Formula & Symmetry & Case & Theory & γ$_{surf}$ [J/m^2] \\
\hline
FeB-type HfSi & Pnma & (100) surface, 13.7 Å thick film & PET-OMat-S (machine-learned potential) & 2.29 \\
Mg$_{3}$ZnS$_{4}$ & R$\bar{3}$m & (11$\bar{2}$0) surface, 9.1 Å thick film & PET-OMAD-S (machine-learned potential) & 0.90 \\